DFT results

r²SCAN molecular dynamics predicts that the recoil ejection of OH from the surface of rearranged form of amorphous HfO2 with F, then modified (added HF: 0.8 per nm²) (individual trajectory after a 11.13 eV surface-normal kick toward the vacuum on OH as a whole, linked to the slab by 2 O–Hf bonds, its O located 2.52 Å below the uppermost atom, 1.19 nm² cell at 0 K) (remark: a learned potential made the glass) has a maximum displacement magnitude among slab atoms when the OH has just cleared the surface of 1.79 Å.

r²SCAN molecular dynamics gives the recoil ejection of AlF from the surface of rearranged form of amorphous Al2O3 with OH, then modified (OH replaced by F: 3.6 per nm²) (kick along the outward normal to the group AlF as a whole with ligands that it shared with its neighbours, which has 4 Al-O and 1 F-Al bonds to the surface and whose Al lies 2.39 Å below the highest atom, 1.11 nm² cell at 0 K, one trajectory after a recoil of 28.56 eV) (remark: a learned potential made the glass) a maximum displacement magnitude among slab atoms when the AlF has just cleared the surface of 2.27 Å.

r²SCAN molecular dynamics gives the recoil ejection of SiO from the surface of Si0.5Ge0.5(100)-(2×1) with one H per dimer atom plus 19.6 additional O per nm² (kick along the outward normal to the group SiO as a whole with ligands that it shared with its neighbours, which has 2 Si-O, 1 Si-Ge and 1 O-Si bonds to the surface and whose Si lies 4.75 Å below the highest atom, 1.22 nm² cell at 0 K, one trajectory after a recoil of 16.37 eV) (remark: may be off, as the trajectory didn't conserve energy well) a maximum displacement magnitude among slab atoms when the SiO has just cleared the surface of 1.97 Å.

r²SCAN molecular dynamics predicts that the recoil ejection of MoF from the surface of initially adsorbate-free Mo(110) slab with F added at an areal density of 1.2 nm⁻² (MoF incl. shared ligands, outward surface-normal recoil of 9.008 eV (one trajectory), 10 Mo-Mo and 2 F-Mo surface bonds, Mo 1.48 Å below the top atom, 0.84 nm² cell, 0 K) has a maximum displacement magnitude among slab atoms when the MoF has just cleared the surface of 0.20 Å.